With DFT-r2SCAN, we obtain for Cu<sub>3</sub>YSe<sub>3</sub> in #148 a ΔH<sub>f</sub> of -0.87 eV atom⁻¹.
Calculations on BiLiS<sub>2</sub> in #166 with DFT-PBE yield a ΔH<sub>f</sub> of -0.75 eV atom⁻¹.
With r²SCAN+D4, we obtain for Al<sub>2</sub>Hg<sub>5</sub>I<sub>2</sub>Cl<sub>6</sub> in #2 a ΔH<sub>f</sub> of -1.02 eV atom⁻¹.
Calculations on Pt2Te3 in R-3m (no spin) with optB86b-vdW yield an average volume per atom of 23.7 Å^3/atom.
Calculations on lutetium oxychloride in #129 with DFT-HSE06 yield a calculated E<sub>gap</sub> of 6.15 eV.
With DFT-r2SCAN, we obtain for VNiO<sub>3</sub> in #12 a ρ of 3.88 g/cc and an energy of cohesion of 5.55 eV atom⁻¹.
With DFT-r2SCAN, we obtain for W<sub>2</sub>LuLiO<sub>8</sub> in #82 an average volume per atom of 11.9 Å^3/atom.
With DFT-PBE, we obtain for MnLi<sub>2</sub>F<sub>4</sub> in #227 a largest atomic magnetic moment of 3.97 μB, a volume magnetization μ<sub>0M</sub> of 0.00 T and an energy of the lowest non-ferromagnetic order relative to the ferromagnetic state of -18 meV per magnetic atom.